Calculated properties

DFT (r2SCAN) run on Mn5CuGe2 in Amm2 finished: density of states within about 0.2 eV of the Fermi energy = 0.705 states/eV per atom, spin polarization near E_F = -42.58 %, largest atomic spin magnetic moment = 3.777 Bohr magnetons
HSE12s run on NbPd2 in Immm, under 12 GPa pressure finished: density of states within about 0.2 eV of the Fermi energy = 0.463 states/eV per atom, mean carrier speed at the Fermi energy = 7.055 10⁵ m/s
GAM run on Sc5Co in C2/m, +1% biaxial strain in the (001) plane finished: density of states within about 0.2 eV of the Fermi energy = 1.342 states/eV per atom
vdW-DF-cx run on Zr2Ag2Ga3Sn in Fmmm finished: density of states within about 0.2 eV of the Fermi energy = 0.386 states/eV per atom